## aqueous cleavage of the P-O bond of PO(OH)2-OPO(OH)2 (a cluster model of phosphosilicate glass) by water (helped by H3PO4), extra explicit H2O: 3, etchant: 1 mol/L, pathway: direct, no adduct
ωB97M-V/SMD//B3LYP-D4 results
remark: this method missed its lab check
gas-phase electronic component of the free-energy barrier at 25 °C: 90.9 kJ/mol
implicit solvation contribution to the free energy barrier at 25 °C: 30.4 kJ/mol
zero-point component ΔE_ZPE of the Gibbs activation energy at 25 °C: -4.6 kJ/mol
thermal enthalpy correction to ΔG‡ (excluding ZPE) at 25 °C: 1.0 kJ/mol
entropy term (-TΔS) of the free energy barrier at 25 °C: -3.4 kJ/mol

## Si–O bond cleavage in Si(OH)3-OSi(OH)3 (SiO2 cluster model) by HF2⁻ and NH4⁺ in aqueous solution, associative mechanism, 3 additional explicit waters, preformed etchant complex at 1 mol/L
ωB97M-V/SMD//B3LYP-D4 results
remark: this method missed its lab check
gas-phase electronic component of the free-energy barrier at 25 °C: 28.2 kJ/mol
implicit solvation contribution to the free energy barrier at 25 °C: -6.2 kJ/mol
zero-point component ΔE_ZPE of the Gibbs activation energy at 25 °C: 10.9 kJ/mol
thermal enthalpy correction to ΔG‡ (excluding ZPE) at 25 °C: -3.4 kJ/mol
entropy term (-TΔS) of the free energy barrier at 25 °C: 7.1 kJ/mol

## Si-N cleavage reaction in the SiN_x wet etch by aqueous HF (model cluster Si(NH2)F2-NH2), 3 additional explicit water molecules, 1 M etchant, associative mechanism
ωB97M-V/SMD//B3LYP-D4 results
remark: this method missed its lab check; ωB97M-V's Si-N barriers are far below those from measured etch rates
gas-phase electronic component of the free-energy barrier at 25 °C: 43.9 kJ/mol
implicit solvation contribution to the free energy barrier at 25 °C: 19.5 kJ/mol
zero-point component ΔE_ZPE of the Gibbs activation energy at 25 °C: -9.1 kJ/mol
thermal enthalpy correction to ΔG‡ (excluding ZPE) at 25 °C: 1.9 kJ/mol
entropy term (-TΔS) of the free energy barrier at 25 °C: -3.7 kJ/mol

## cleavage of the Sn–O bond by aqueous F⁻ in the Sn(OH)3-OSn(OH)3 cluster model of SnO2, with 4 extra explicit water molecules and 1 M etchant, route where the new group first attaches to the metal
ωB97M-V/SMD//B3LYP-D4 results
remark: this method missed its lab check; the metal has fewer neighbors than in many solids, so may react far more easily than its film; the metal may hold too few waters; ωB97M-V's barriers on metals are below measured ones; forms with a further bridge, which can be much lower, were left out
gas-phase electronic component of the free-energy barrier at 25 °C: 20.4 kJ/mol
implicit solvation contribution to the free energy barrier at 25 °C: 30.7 kJ/mol
zero-point component ΔE_ZPE of the Gibbs activation energy at 25 °C: -2.3 kJ/mol
thermal enthalpy correction to ΔG‡ (excluding ZPE) at 25 °C: -0.3 kJ/mol
entropy term (-TΔS) of the free energy barrier at 25 °C: 0.4 kJ/mol

## oxidative attack by aqueous H2O2 on the Ge–H bond of the Ge model cluster GeH2(GeH3)-H, microsolvated by 3 additional waters, 1 mol/L etchant, concerted oxidation
ωB97M-V/SMD//B3LYP-D4 results
remark: this method missed its lab check; B3LYP-D4 and ωB97M-V disagree, so the saddle may be misplaced; probably too high, as this functional overestimates saddles with a long O-O bond; ωB97M-V's barriers for Ge and SiGe are far above those from measured etch rates
gas-phase electronic component of the free-energy barrier at 25 °C: 96.2 kJ/mol
implicit solvation contribution to the free energy barrier at 25 °C: 30.3 kJ/mol
zero-point component ΔE_ZPE of the Gibbs activation energy at 25 °C: -6.0 kJ/mol
thermal enthalpy correction to ΔG‡ (excluding ZPE) at 25 °C: 0.6 kJ/mol
entropy term (-TΔS) of the free energy barrier at 25 °C: 47.1 kJ/mol

## aqueous cleavage of the Si-O bond of Si(OH)3-OGe(OH)3 (a cluster model of SiGe's oxide) by water (helped by H3PO4), 3 additional explicit water molecules, 1 M etchant, associative mechanism
ωB97M-V/SMD//B3LYP-D4 results
remark: this method missed its lab check
gas-phase electronic component of the free-energy barrier at 25 °C: -48.6 kJ/mol
implicit solvation contribution to the free energy barrier at 25 °C: 42.4 kJ/mol
zero-point component ΔE_ZPE of the Gibbs activation energy at 25 °C: 15.5 kJ/mol
thermal enthalpy correction to ΔG‡ (excluding ZPE) at 25 °C: -6.6 kJ/mol
entropy term (-TΔS) of the free energy barrier at 25 °C: 72.2 kJ/mol

## the aqueous cleavage of the Hf-O bond of Hf(OH)3-OZr(OH)3 (a cluster model of doped or mixed HfO2) by OH⁻, 3 further explicit waters, etchant at 1 mol/L, hydrolysis
ωB97M-V/SMD//B3LYP-D4 results
remark: this method missed its lab check; the metal has fewer neighbors than in many solids, so may react far more easily than its film; the metal may hold too few waters; ωB97M-V's barriers on metals are below measured ones; forms with a further bridge, which can be much lower, were left out
gas-phase electronic component of the free-energy barrier at 25 °C: 39.8 kJ/mol
implicit solvation contribution to the free energy barrier at 25 °C: 12.4 kJ/mol
zero-point component ΔE_ZPE of the Gibbs activation energy at 25 °C: -0.9 kJ/mol
thermal enthalpy correction to ΔG‡ (excluding ZPE) at 25 °C: -2.5 kJ/mol
entropy term (-TΔS) of the free energy barrier at 25 °C: 4.3 kJ/mol

## HF2⁻ attack on a Ge(SiH3)(OH)2-SiH3 cluster representing SiGe with Ge–Si bond rupture in aqueous medium, 1 further explicit water, etchant at 1 mol/L, associative path
ωB97M-V/SMD//B3LYP-D4 results
remark: this method missed its lab check; rough, as its top isn't a saddle; with so few waters the separated reactants lie too high, so the etchant seems too reactive; ωB97M-V's barriers for Ge and SiGe are far above those from measured etch rates
gas-phase electronic component of the free-energy barrier at 25 °C: -27.0 kJ/mol
implicit solvation contribution to the free energy barrier at 25 °C: 101.5 kJ/mol
zero-point component ΔE_ZPE of the Gibbs activation energy at 25 °C: 4.4 kJ/mol
thermal enthalpy correction to ΔG‡ (excluding ZPE) at 25 °C: -0.9 kJ/mol
entropy term (-TΔS) of the free energy barrier at 25 °C: 51.6 kJ/mol

## hydrolysis of the Ge–O bond of Ge(OH)3-OSiH3 (a cluster model of SiGe oxide) in aqueous solution, pure water, 3 explicit water molecules added, via the associative pathway
ωB97M-V/SMD//B3LYP-D4 results
remark: this method missed its lab check
gas-phase electronic component of the free-energy barrier at 25 °C: -31.1 kJ/mol
implicit solvation contribution to the free energy barrier at 25 °C: 14.7 kJ/mol
zero-point component ΔE_ZPE of the Gibbs activation energy at 25 °C: 13.7 kJ/mol
thermal enthalpy correction to ΔG‡ (excluding ZPE) at 25 °C: -6.2 kJ/mol
entropy term (-TΔS) of the free energy barrier at 25 °C: 60.7 kJ/mol

## aqueous cleavage of the Si-N bond of Si(NH2)2(OH)-NHSiH3 (a cluster model of silicon nitride) by NH2OH (by its O), 3 additional explicit water molecules, 1 M etchant, associative mechanism
ωB97M-V/SMD//B3LYP-D4 results
remark: this method missed its lab check; probably overstates the barrier, as another protonated group would leave first; ωB97M-V's Si-N barriers are far below those from measured etch rates
gas-phase electronic component of the free-energy barrier at 25 °C: 79.4 kJ/mol
implicit solvation contribution to the free energy barrier at 25 °C: -6.8 kJ/mol
zero-point component ΔE_ZPE of the Gibbs activation energy at 25 °C: -10.4 kJ/mol
thermal enthalpy correction to ΔG‡ (excluding ZPE) at 25 °C: -2.4 kJ/mol
entropy term (-TΔS) of the free energy barrier at 25 °C: 3.5 kJ/mol

## the aqueous cleavage of the Si-O bond of Si(OH)3-OSi(OH)3 (a cluster model of SiO2) by water (helped by ethylenediamine), 3 further explicit waters, etchant at 1 mol/L, associative path
ωB97M-V/SMD//B3LYP-D4 results
remark: this method missed its lab check
gas-phase electronic component of the free-energy barrier at 25 °C: -64.1 kJ/mol
implicit solvation contribution to the free energy barrier at 25 °C: 15.7 kJ/mol
zero-point component ΔE_ZPE of the Gibbs activation energy at 25 °C: 24.4 kJ/mol
thermal enthalpy correction to ΔG‡ (excluding ZPE) at 25 °C: -7.0 kJ/mol
entropy term (-TΔS) of the free energy barrier at 25 °C: 71.2 kJ/mol

## Ge–O bond cleavage in Ge(OH)F2-OGe(OH)3 (a cluster model of GeO2) by H2O2 in aqueous solution with the reagent's O–O bond left intact, 3 additional explicit water molecules, 1 M etchant, associative mechanism
ωB97M-V/SMD//B3LYP-D4 results
remark: this method missed its lab check
gas-phase electronic component of the free-energy barrier at 25 °C: 59.3 kJ/mol
implicit solvation contribution to the free energy barrier at 25 °C: -25.4 kJ/mol
zero-point component ΔE_ZPE of the Gibbs activation energy at 25 °C: -6.2 kJ/mol
thermal enthalpy correction to ΔG‡ (excluding ZPE) at 25 °C: -0.8 kJ/mol
entropy term (-TΔS) of the free energy barrier at 25 °C: 2.0 kJ/mol

## rupture of the Si–N linkage of Si(OH)3-N(SiH3)2, a molecular model of silicon nitride, by F⁻ together with NH4⁺ in aqueous medium, associative mechanism, 3 additional explicit waters, preformed etchant complex at 1 mol/L
ωB97M-V/SMD//B3LYP-D4 results
remark: this method missed its lab check; ωB97M-V's Si-N barriers are far below those from measured etch rates
gas-phase electronic component of the free-energy barrier at 25 °C: -77.6 kJ/mol
implicit solvation contribution to the free energy barrier at 25 °C: 69.7 kJ/mol
zero-point component ΔE_ZPE of the Gibbs activation energy at 25 °C: 4.5 kJ/mol
thermal enthalpy correction to ΔG‡ (excluding ZPE) at 25 °C: -3.8 kJ/mol
entropy term (-TΔS) of the free energy barrier at 25 °C: 63.9 kJ/mol

## Si-N cleavage reaction in silicon nitride wet etching by aqueous HF2⁻ (model cluster Si(NHSiH3)(NH2)2-NH2), 3 additional explicit water molecules, 1 M etchant, associative mechanism
ωB97M-V/SMD//B3LYP-D4 results
remark: this method missed its lab check; ωB97M-V's Si-N barriers are far below those from measured etch rates
gas-phase electronic component of the free-energy barrier at 25 °C: -16.9 kJ/mol
implicit solvation contribution to the free energy barrier at 25 °C: -32.8 kJ/mol
zero-point component ΔE_ZPE of the Gibbs activation energy at 25 °C: 22.2 kJ/mol
thermal enthalpy correction to ΔG‡ (excluding ZPE) at 25 °C: -1.8 kJ/mol
entropy term (-TΔS) of the free energy barrier at 25 °C: 56.7 kJ/mol

## Si(OH)3–OSi(OH)3 + H3O⁺(aq) (Si–O acid hydrolysis, SiO2 cluster model), no further explicit waters, etchant at 1 mol/L, associative path
ωB97M-V/SMD//B3LYP-D4 results
remark: this method missed its lab check; with so few waters the separated reactants lie too high, so the etchant seems too reactive
gas-phase electronic component of the free-energy barrier at 25 °C: 47.1 kJ/mol
implicit solvation contribution to the free energy barrier at 25 °C: 49.9 kJ/mol
zero-point component ΔE_ZPE of the Gibbs activation energy at 25 °C: -8.3 kJ/mol
thermal enthalpy correction to ΔG‡ (excluding ZPE) at 25 °C: 2.3 kJ/mol
entropy term (-TΔS) of the free energy barrier at 25 °C: -3.2 kJ/mol

## aqueous H3PO4 etch step on SiN_x (cage cluster Si4(NH)6, Si-N bond broken at corner SiH-NH, other corners H-passivated), extra explicit H2O: 3, etchant: 1 mol/L, pathway: direct, no adduct
ωB97M-V/SMD//B3LYP-D4 results
remark: this method missed its lab check; ωB97M-V's Si-N barriers are far below those from measured etch rates
gas-phase electronic component of the free-energy barrier at 25 °C: -7.0 kJ/mol
implicit solvation contribution to the free energy barrier at 25 °C: 19.4 kJ/mol
zero-point component ΔE_ZPE of the Gibbs activation energy at 25 °C: -3.8 kJ/mol
thermal enthalpy correction to ΔG‡ (excluding ZPE) at 25 °C: -5.2 kJ/mol
entropy term (-TΔS) of the free energy barrier at 25 °C: 12.2 kJ/mol

## Si–Si bond cleavage in the silicon cluster model Si(SiH3)F2-SiH3 by aqueous HO2⁻ with the O–O bond left intact, 3 additional explicit water molecules, 1 M etchant, associative mechanism
ωB97M-V/SMD//B3LYP-D4 results
remark: this method missed its lab check; rough, as its top isn't a saddle
gas-phase electronic component of the free-energy barrier at 25 °C: 126.9 kJ/mol
implicit solvation contribution to the free energy barrier at 25 °C: -39.7 kJ/mol
zero-point component ΔE_ZPE of the Gibbs activation energy at 25 °C: -11.9 kJ/mol
thermal enthalpy correction to ΔG‡ (excluding ZPE) at 25 °C: 4.1 kJ/mol
entropy term (-TΔS) of the free energy barrier at 25 °C: -10.0 kJ/mol

## OH⁻ attack on Si(SiH3)2(OH)-H (a cluster representing silicon) with Si–H cleavage in water, 3 additional explicit water molecules, 1 M etchant, associative mechanism
ωB97M-V/SMD//B3LYP-D4 results
remark: this method missed its lab check
gas-phase electronic component of the free-energy barrier at 25 °C: 29.7 kJ/mol
implicit solvation contribution to the free energy barrier at 25 °C: 8.5 kJ/mol
zero-point component ΔE_ZPE of the Gibbs activation energy at 25 °C: 3.6 kJ/mol
thermal enthalpy correction to ΔG‡ (excluding ZPE) at 25 °C: -6.2 kJ/mol
entropy term (-TΔS) of the free energy barrier at 25 °C: 16.4 kJ/mol

## the aqueous cleavage of the Si-O bond of Si(OH)3-OH by HF, 1 further explicit water, etchant at 1 mol/L, associative path
ωB97M-V/SMD//B3LYP-D4 results
remark: this method missed its lab check
gas-phase electronic component of the free-energy barrier at 25 °C: 19.5 kJ/mol
implicit solvation contribution to the free energy barrier at 25 °C: 2.9 kJ/mol
zero-point component ΔE_ZPE of the Gibbs activation energy at 25 °C: 10.2 kJ/mol
thermal enthalpy correction to ΔG‡ (excluding ZPE) at 25 °C: -3.1 kJ/mol
entropy term (-TΔS) of the free energy barrier at 25 °C: 48.3 kJ/mol

## Ta–N bond cleavage in TaO(OH)2-NHTaO(OH)2 (a cluster model of an oxidized tantalum nitride surface) by H3PO4 in aqueous solution, with 3 extra explicit water molecules and 1 M etchant, route where the new group first attaches to the metal
ωB97M-V/SMD//B3LYP-D4 results
remark: this method missed its lab check; the metal has fewer neighbors than in many solids, so may react far more easily than its film; the metal may hold too few waters; ωB97M-V's barriers on metals are below measured ones; forms with a further bridge, which can be much lower, were left out
gas-phase electronic component of the free-energy barrier at 25 °C: 136.4 kJ/mol
implicit solvation contribution to the free energy barrier at 25 °C: -60.1 kJ/mol
zero-point component ΔE_ZPE of the Gibbs activation energy at 25 °C: -5.1 kJ/mol
thermal enthalpy correction to ΔG‡ (excluding ZPE) at 25 °C: 0.7 kJ/mol
entropy term (-TΔS) of the free energy barrier at 25 °C: -2.4 kJ/mol

## aqueous oxidation of the Ge-Si bond of GeH2(SiH3)-SiH3 (a cluster model of SiGe) by peracetic acid with HF, microsolvated by 3 additional waters, 1 M etchant with its components preassociated, oxidation in a single step
ωB97M-V/SMD//B3LYP-D4 results
remark: this method missed its lab check; ωB97M-V's barriers for Ge and SiGe are far above those from measured etch rates
gas-phase electronic component of the free-energy barrier at 25 °C: 83.7 kJ/mol
implicit solvation contribution to the free energy barrier at 25 °C: -19.9 kJ/mol
zero-point component ΔE_ZPE of the Gibbs activation energy at 25 °C: -1.9 kJ/mol
thermal enthalpy correction to ΔG‡ (excluding ZPE) at 25 °C: 2.2 kJ/mol
entropy term (-TΔS) of the free energy barrier at 25 °C: 46.9 kJ/mol

## the aqueous cleavage of the Ta-N bond of TaO(OH)2-NHTaO(OH)2 (a cluster model of the oxidised surface of a nitride of Ta) by OH⁻, 3 further explicit waters, etchant at 1 mol/L, hydrolysis
ωB97M-V/SMD//B3LYP-D4 results
remark: this method missed its lab check; the metal has fewer neighbors than in many solids, so may react far more easily than its film; the metal may hold too few waters; ωB97M-V's barriers on metals are below measured ones; forms with a further bridge, which can be much lower, were left out
gas-phase electronic component of the free-energy barrier at 25 °C: 35.0 kJ/mol
implicit solvation contribution to the free energy barrier at 25 °C: 12.3 kJ/mol
zero-point component ΔE_ZPE of the Gibbs activation energy at 25 °C: -11.2 kJ/mol
thermal enthalpy correction to ΔG‡ (excluding ZPE) at 25 °C: 0.3 kJ/mol
entropy term (-TΔS) of the free energy barrier at 25 °C: -1.5 kJ/mol

## cleavage of the Ge–Si bond by aqueous F⁻ in the Ge(SiH3)(OH)2-SiH3 cluster model of SiGe, 4 additional explicit water molecules, 1 M etchant, associative mechanism
ωB97M-V/SMD//B3LYP-D4 results
remark: this method missed its lab check; ωB97M-V's barriers for Ge and SiGe are far above those from measured etch rates
gas-phase electronic component of the free-energy barrier at 25 °C: -4.7 kJ/mol
implicit solvation contribution to the free energy barrier at 25 °C: 88.4 kJ/mol
zero-point component ΔE_ZPE of the Gibbs activation energy at 25 °C: -8.9 kJ/mol
thermal enthalpy correction to ΔG‡ (excluding ZPE) at 25 °C: -2.9 kJ/mol
entropy term (-TΔS) of the free energy barrier at 25 °C: 60.8 kJ/mol

## Si(OSiH3)3–OSiH3 + H2O (aqueous Si–O cleavage assisted by H3PO4, SiO2 cluster model), extra explicit H2O: 3, etchant: 1 mol/L, pathway: direct, no adduct
ωB97M-V/SMD//B3LYP-D4 results
remark: this method missed its lab check
gas-phase electronic component of the free-energy barrier at 25 °C: 6.2 kJ/mol
implicit solvation contribution to the free energy barrier at 25 °C: 27.6 kJ/mol
zero-point component ΔE_ZPE of the Gibbs activation energy at 25 °C: -3.1 kJ/mol
thermal enthalpy correction to ΔG‡ (excluding ZPE) at 25 °C: -6.1 kJ/mol
entropy term (-TΔS) of the free energy barrier at 25 °C: 74.6 kJ/mol